Simulation summary

Q: What does HSE06-D3(BJ)//r2SCAN+rVV10 give for the reaction Cl* + Hf(NMe2)4 → NMe2* + HfCl(NMe2)3 (Hf(NMe2)4 = tetrakis(dimethylamido)hafnium) on chlorinated (-111) face of monoclinic-phase HfO2 with 2.3 singly coordinated and 6.9 bridging Cl ligands per nm² (1.31 nm² of surface per supercell) (remark: not checked against measurements; includes the strain of a crowded layer)?
A: The reaction energy from the separated reactants to the adsorbed products is -0.85 eV, the overall reaction energy, separated reactants to separated products is -0.04 eV and the E_des of the gaseous product is 0.81 eV.

Q: What does r2SCAN+rVV10 give for the reaction C5H13O2Si* + H2O → C5H14O3Si + H* at a full inhibitor layer of trimethoxy(propyl)silane (bound by Si(nPr)(OMe)3 + H* → SiC5H13O2* + CH4O; 1.8 per nm²) on TiN(111) with θ(O) = 1 at the next N sites and θ(H) = 1/3 on top of the O (1.62 nm² of surface per supercell) (remark: other bonds change too)?
A: The length of the new H-O bond in the product (shorter of two) is 0.96 Å and the length of the new H-O bond in the product (longer of two) is 0.98 Å.

Q: What does transition-state theory on r2SCAN+rVV10 give for the reaction AlEt3 → C6H14Al* + H* (by C-H scission; AlEt3 = triethylaluminium) at a full inhibitor layer of butanethiol (bound by BuSH → C4H9S* + ½ H2; 6.1 per nm²) on bare W(110) (1.48 nm² cell, gas at 10 Pa) (remark: not checked against measurements; from a constrained structure, not a true saddle; the final products' energy is unknown; with estimated vibrations)?
A: The log10 of net reaction events per site per second at 150 °C, disregarding competing reactions is -40.0, the log10 of net reaction events per site per second at 250 °C, disregarding competing reactions is -33.0 and the log10 of net reaction events per site per second at 350 °C, disregarding competing reactions is -28.2.

Task: estimate the optB88-vdW//r2SCAN+rVV10 result for the reaction [C4H9S]* + Ru(EtCp)2 → EtCp* + [C4H9S]Ru(EtCp) (Ru(EtCp)2 = bis(ethylcyclopentadienyl)ruthenium) at a full inhibitor layer of butanethiol (bound by BuSH → C4H9S* + H*; 0.7 per nm²) on dried amorphous SiO2, with strained, exposed Si and 1.4 free OH per nm² (1.45 nm² cell) (remark: not checked against measurements; from a constrained structure, not a true saddle; one patch of a glass that a learned potential made; the slab has a lower form).
Answer: energy of the transition state with respect to the separated reactants 1.76 eV and activation barrier from the adsorbed state 2.90 eV

Task: estimate the r2SCAN+rVV10 result for the reaction Ru(acac)3 → C15H20O6Ru* + H* (by C-H scission; Ru(acac)3 = tris(acetylacetonato)ruthenium) on Ru (0001), bare (1.57 nm² of surface per supercell).
Answer: Bader atomic charge of the Ru atom taking part in the reaction, at the transition state 0.07 e, Bader atomic charge of the C atom taking part in the reaction, at the transition state -0.09 e and Bader atomic charge of the H atom taking part in the reaction, at the transition state -0.04 e